| Crystal | Space group | Theory | Result |
|---|---|---|---|
| K<sub>3</sub>B<sub>3</sub>O<sub>4</sub>(OH)<sub>4</sub>·2H<sub>2</sub>O | Cmc2<sub>1</sub>, #36 | r²SCAN shifted to the HSE06 gap | refractive index at 589 nm for light polarized along a 1.54; refractive index n<sub>b</sub> at 589 nm 1.53; refractive index at 589 nm for light polarized along c 1.51 |
| ordered Ba<sub>2</sub>SiTe<sub>2.5</sub>Se<sub>1.5</sub> | P1, #1 | HSE06 hybrid DFT | calculated minimum direct energy gap 2.18 eV; calculated SOC-corrected band gap 2.02 eV; calculated direct band gap with SOC 2.03 eV |